compound & space group & system & theory & calculated smallest direct gap [eV] & measured \\
\hline
hexagonal In$_{2}$GaAlO$_{6}$ & P$\bar{6}$m2 & P = 9 GPa & MS2 & 2.478 & - \\
orthorhombic HfZrTi$_{2}$O$_{8}$ & C222 & uniaxial strain ε = +2% along [010] & revPBE & 2.392 & - \\
Hf$_{2}$S$_{2}$SeTe & - & atomically thin sheet, biaxially strained in plane by +2.4% & PW91 & 0.306 & - \\
orthorhombic NaLaTi$_{2}$O$_{6}$ & Pmm2 & - & HSEsol & 3.680 & - \\
orthorhombic MgCd$_{3}$Te$_{4}$ & Amm2 & - & HSE06@PBE & 1.629 & - \\
monoclinic ScAl$_{3}$O$_{6}$ & Cm & (100) in-plane biaxial strain of +2.4% & PBEsol & 4.301 & - \\
tetragonal AlTaO$_{4}$ & P$\bar{4}$m2 & - & GW (G0W0@PBE) & 4.634 & - \\
33R-SiC & R3m & +3% uniaxial strain along [11-20] & PBEsol & 2.939 & unstrained SiC (3C, F-43m): smallest direct gap 6.0 eV (298 K) \\